Simulation summary

the reaction SiHF2* → SiHF* + F* on Si/Ti-terminated C54-TiSi2(131) (axes a < b < c) by rev-vdW-DF2 -> TS Si···F distance (bond cleavage) 2.20 angstrom, magnitude of the TS imaginary frequency with the slab atoms held fixed 176 cm-1, net Bader charge of the adsorbate at the transition state -0.74 e, ZPE correction to E<sub>a</sub>,fwd -0.03 eV